First-principles data

monoclinic Ti8ZnC4 (space group C2/m, monoclinic); r²SCAN; bare intraband plasma frequency ħω_p: 2.59 eV; minimum unscreened plasma energy over polarizations: 2.14 eV; position of the lowest plasmon resonance: 15.19 eV; solar absorptance of an opaque sample: 50 %; visible light transmittance of a 10 nm film: 32 %; hyperbolic spectral bandwidth Δ(ħω): 0.00 eV